Simulation summary

CuNiIrS4 (Imma, No. 74), Co dopant on a Ni site (Co_Ni), 1 in 4 by PBEsol+SOC -> density of states within about 0.4 eV of the Fermi energy 0.516 states/eV per atom
orthorhombic SrCuO2, Sn dopant on a Cu site (Sn_Cu), 1 in 8 by HSE06 (remark: doubtful: the cell isn't fully relaxed) -> density of states within about 0.4 eV of the Fermi energy 0.108 states/eV per atom
WC-type ZrTe, I dopant on a Te site (I_Te), 1 in 18 by PBEsol -> density of states within about 0.4 eV of the Fermi energy 0.351 states/eV per atom
phi-AgIn2 by MS-PBEl (remark: doubtful) -> density of states within about 0.4 eV of the Fermi energy 0.352 states/eV per atom
Hf6PtSn (Pm-3, No. 200), Ir dopant on a Pt site (Ir_Pt), 1 in 4 by HSE06 -> density of states within about 0.4 eV of the Fermi energy 0.663 states/eV per atom
Sn3Ge5 (Fmm2, No. 42), Si dopant on a Ge site (Si_Ge) (site 2 of 3), 1 in 20 by r²SCAN -> density of states within about 0.4 eV of the Fermi energy 0.060 states/eV per atom
Ti2TaFe (P4/mmm), neutral C interstitial, 32-atom cell by PBEsol -> density of states within about 0.4 eV of the Fermi energy 0.803 states/eV per atom
HfTiInN (P-3m1, No. 164), neutral Hf-on-Ti antisite defect (Hf_Ti), 32-atom cell by r²SCAN -> density of states within about 0.4 eV of the Fermi energy 0.417 states/eV per atom
YbCoIn5 (P4/mmm, No. 123), neutral interstitial Co (Co_i), 28-atom cell by r²SCAN (remark: doubtful: the average over energy may be far from the value at the Fermi level itself, and can even change the other way) -> density of states within about 0.4 eV of the Fermi energy 1.239 states/eV per atom
Pd4Au2Cu5 (C2/m) by r2SCAN+SOC -> density of states within about 0.4 eV of the Fermi energy 0.388 states/eV per atom
RuCu3O6 (R-3, No. 148), Os dopant on a Ru site (Os_Ru) (site 2 of 2), 1 in 4 by r²SCAN (remark: doubtful: the cells may be in different spin or electronic states, so their differences needn't come from the stated change) -> density of states within about 0.4 eV of the Fermi energy 0.343 states/eV per atom, spin polarisation of the electronic states near the Fermi level 26.57 %, total spin moment per cell 4.015 Bohr magnetons, maximum local spin moment 1.415 Bohr magnetons
D022 TaAl3, Be dopant on an Al site (Be_Al) (site 1 of 2), 6.67% Be by PBEsol -> density of states within about 0.4 eV of the Fermi energy 0.219 states/eV per atom
Hf3Co2Zn3 (P31m) by TM -> density of states within about 0.4 eV of the Fermi energy 0.682 states/eV per atom
Pd2Cu5 (C2/m, No. 12) by PBEsol -> density of states within about 0.4 eV of the Fermi energy 0.321 states/eV per atom
NbS (P3m1, No. 156), Re dopant on a Nb site (Re_Nb), 1 in 18 by HISS -> density of states within about 0.4 eV of the Fermi energy 0.488 states/eV per atom
Y3AlN (Pm-3m, No. 221), Pb dopant on an Al site (Pb_Al), 1 in 7 by HSEsol -> density of states within about 0.4 eV of the Fermi energy 0.350 states/eV per atom
NbAu2 (P6/mmm, No. 191), Sc dopant on a Nb site (Sc_Nb), 1 in 9 by r2SCAN+rVV10 -> density of states within about 0.4 eV of the Fermi energy 0.314 states/eV per atom
Ba3Sn2BiO9 (P-3m1, No. 164), neutral Bi-on-Sn antisite defect (Bi_Sn), 30-atom cell by HSE06 -> density of states within about 0.4 eV of the Fermi energy 0.073 states/eV per atom
IrNiCu5 (Cm) by r2SCAN+rVV10 -> density of states within about 0.4 eV of the Fermi energy 0.659 states/eV per atom
Sr3MnN3 (P63/m, No. 176) by vdW-DF -> density of states within about 0.4 eV of the Fermi energy 0.446 states/eV per atom, spin polarisation of the electronic states near the Fermi level 60.31 %, maximum local spin moment 0.990 Bohr magnetons
ZrTiTa2Si8 (Amm2, No. 38), neutral missing Si atom (V_Si) (next to 4 Si, 2 Ta and 2 Ti), 36-atom cell by r²SCAN -> density of states within about 0.4 eV of the Fermi energy 0.330 states/eV per atom
ScPt2Si2 (P4/nmm, No. 129), Ti dopant on a Sc site (Ti_Sc), 1 in 8 by HSE06 -> density of states within about 0.4 eV of the Fermi energy 0.336 states/eV per atom
Sr2Ir3CuGa4 (P-4m2, No. 115) by HSEsol -> density of states within about 0.4 eV of the Fermi energy 0.369 states/eV per atom
Mn5Si3-type Zr5Si3, Ir dopant on a Zr site (Ir_Zr) (8-fold site), 1 in 20 by MS-B86bl -> density of states within about 0.4 eV of the Fermi energy 0.575 states/eV per atom
Ru4Co7Ni (P3m1, No. 156), Pt dopant on a Ru site (Pt_Ru) (site 4 of 4), 25% Pt by PBEsol (remark: doubtful: the cells may be in different spin or electronic states, so their differences needn't come from the stated change) -> density of states within about 0.4 eV of the Fermi energy 1.124 states/eV per atom, spin polarisation of the electronic states near the Fermi level -24.95 %, total spin moment per cell 8.659 Bohr magnetons
Sc2IrAg (Fm-3m) by PBEsol -> density of states within about 0.4 eV of the Fermi energy 0.623 states/eV per atom
Mg2Sc3Zr (P4/mmm, No. 123) by LDA -> density of states within about 0.4 eV of the Fermi energy 1.185 states/eV per atom
PtGaSi (P4/nmm, No. 129), neutral Ga-on-Si antisite defect (Ga_Si), 24-atom cell by PBEsol -> density of states within about 0.4 eV of the Fermi energy 0.343 states/eV per atom
AgGa2Al5 (C2/m, No. 12), Cu dopant on an Ag site (Cu_Ag), 1 in 4 by r²SCAN -> density of states within about 0.4 eV of the Fermi energy 0.318 states/eV per atom
Sr9CaSi6 (C2/m), neutral Sr vacancy (site 1 of 3), 32-atom cell by r²SCAN -> density of states within about 0.4 eV of the Fermi energy 0.610 states/eV per atom
Sr2Ag4SbAs3 (P-4m2, No. 115), neutral missing Sr atom (V_Sr), 30-atom cell by OFR2 -> density of states within about 0.4 eV of the Fermi energy 0.335 states/eV per atom
Nb6WIr (Amm2, No. 38) by r2SCAN+SOC -> density of states within about 0.4 eV of the Fermi energy 0.650 states/eV per atom